DFT results

formula	symmetry	theory	mixing energy relative to HgTe and HgSe in the F4̄3m structure [meV per atom]
ordered HgTe₀.₇₅Se₀.₂₅	#215	PBEsol+D3(BJ)	7.687